Calculated properties

Mg3Al2P4 (I222, No. 23) / HSE06 hybrid DFT / magnetic moment 0.00 μB/atom